Calculated properties

compound	symmetry	system	method	remark	result	experiment
NbTa3Ge4	Pmmm	on the lattice of NbTa3Si4	DFT (PBE)	-	D(E) averaged from about 0.2 eV below to about 0.2 eV above EF 0.421 states/eV per atom	-
BaAg4PSb	R3m	-	DFT (PBEsol)	doubtful: the average over energy may be far from the value at the Fermi level itself, and can even change the other way	D(E) averaged from about 0.2 eV below to about 0.2 eV above EF 0.173 states/eV per atom	-
Ti4AlSi3	Pm	biaxial ε∥ = -1.6%, (010) plane	DFT-LDA	-	D(E) averaged from about 0.2 eV below to about 0.2 eV above EF 0.526 states/eV per atom	-
ordered Hf0.5Ti0.5Se2	-	2D sheet, uniaxial Δa/a0 = +4%, with a the shortest lattice vector	revPBE	doubtful	D(E) averaged from about 0.2 eV below to about 0.2 eV above EF 0.093 states/eV per atom	-
ZrMoSe3Te	P3m1	biaxial ε∥ = -1.6%, (0001) plane	r²SCAN+rVV10	-	D(E) averaged from about 0.2 eV below to about 0.2 eV above EF 0.384 states/eV per atom; energy relative to the unstrained structure 4.779 meV atom⁻¹; average in-plane stress (tensile positive) -1.968 GPa	-
ordered Na2InSb0.5As0.5	P4/mmm	-	DFT (PBE)	doubtful	D(E) averaged from about 0.2 eV below to about 0.2 eV above EF 0.478 states/eV per atom	-
ordered PdSe0.5Te0.5	-	2D sheet, fixed Ni2SeTe cell	DFT (PBE)	-	D(E) averaged from about 0.2 eV below to about 0.2 eV above EF 0.648 states/eV per atom	-
CuIn	R-3m	-	DFT (PBEsol)	-	D(E) averaged from about 0.2 eV below to about 0.2 eV above EF 0.358 states/eV per atom; average Fermi velocity 12.04 10⁵ m/s; total-energy difference E − E_Imma 68.66 meV atom⁻¹	-
Pd6GeSi2	P-62m	-	LAK	-	D(E) averaged from about 0.2 eV below to about 0.2 eV above EF 0.242 states/eV per atom	-
titanium(III) nitride	P6_3/mmc	fixed MoN cell	DFT (PBEsol)	-	D(E) averaged from about 0.2 eV below to about 0.2 eV above EF 0.517 states/eV per atom	-
ordered RuNiSi0.5Ge1.5	Pm	-	DFT (PBEsol)	doubtful	D(E) averaged from about 0.2 eV below to about 0.2 eV above EF 0.212 states/eV per atom	-
HfZrNbN3	Imm2	+2.25% biaxial strain parallel to (100), zero out-of-plane strain	DFT (PBE)	-	D(E) averaged from about 0.2 eV below to about 0.2 eV above EF 0.362 states/eV per atom; average in-plane stress (tensile positive) 12.83 GPa	-
D022 Mn3Ga	-	-	revPBE	-	D(E) averaged from about 0.2 eV below to about 0.2 eV above EF 0.704 states/eV per atom; average Fermi velocity 2.969 10⁵ m/s; electron spin polarization in an energy window around EF -58.90 %; maximum spin magnetic moment on a single atom 3.306 μ_B	ordered moment = 3.29 μB (D0_22, for Mn, 2b site, total magnitude, tilted 21 deg from c-axis, neutron diffraction)
HfNbTi2Si4	Pmmm	-	DFT (PBEsol)	-	D(E) averaged from about 0.2 eV below to about 0.2 eV above EF 0.570 states/eV per atom	-
ZrSi3C3Sn	P3m1	-	r²SCAN+rVV10	-	D(E) averaged from about 0.2 eV below to about 0.2 eV above EF 0.226 states/eV per atom	-
1T-PtSe2	P-3m1	+1.5% biaxial strain in the (0001) plane	LDA (VWN)	-	D(E) averaged from about 0.2 eV below to about 0.2 eV above EF 0.257 states/eV per atom	-
CrVS4	P-6m2	biaxial ε∥ = -0.75%, (0001) plane	PBE+D3(BJ)	-	D(E) averaged from about 0.2 eV below to about 0.2 eV above EF 0.366 states/eV per atom; electron spin polarization in an energy window around EF -16.63 %; maximum spin magnetic moment on a single atom 0.516 μ_B; energy relative to the unstrained structure 1.765 meV atom⁻¹; average in-plane stress (tensile positive) -1.940 GPa	-
Ta4AlSiC2	Pm	at 20 GPa	DFT (PBEsol)	-	D(E) averaged from about 0.2 eV below to about 0.2 eV above EF 0.338 states/eV per atom	-
hcp elemental cadmium	P6_3/mmc	-	PW91	-	D(E) averaged from about 0.2 eV below to about 0.2 eV above EF 0.231 states/eV per atom; average Fermi velocity 13.76 10⁵ m/s	-
SnTiMoSe6	Cm	fixed SnTiMoS6 cell	DFT-LDA	doubtful	D(E) averaged from about 0.2 eV below to about 0.2 eV above EF 0.424 states/eV per atom	-
FeCo	R-3m	fixed IrCo cell	TPSS	-	D(E) averaged from about 0.2 eV below to about 0.2 eV above EF 1.068 states/eV per atom; average Fermi velocity 2.838 10⁵ m/s; electron spin polarization in an energy window around EF -71.45 %; maximum spin magnetic moment on a single atom 2.738 μ_B	unstrained FeCo (Pm-3m): ordered moment = 2.9 μB (for Fe, ordered alloy, neutron diffraction and magnetometer)
NbW	Cmmm	-	DFT (PBEsol)	-	D(E) averaged from about 0.2 eV below to about 0.2 eV above EF 0.607 states/eV per atom; average Fermi velocity 7.685 10⁵ m/s	-
Cu3Au-type TiZn3	-	-	DFT (PBEsol)	-	D(E) averaged from about 0.2 eV below to about 0.2 eV above EF 0.765 states/eV per atom; average Fermi velocity 3.670 10⁵ m/s; isotropic shear modulus μ (Hill approximation) 50.75 GPa; E_Hill 132.9 GPa; single-crystal elastic constant C11 146.1 GPa; single-crystal elastic constant C12 101.0 GPa	-
TaNbS5	I4mm	pressure: 2 GPa	DFT (PBEsol)	-	D(E) averaged from about 0.2 eV below to about 0.2 eV above EF 0.416 states/eV per atom	-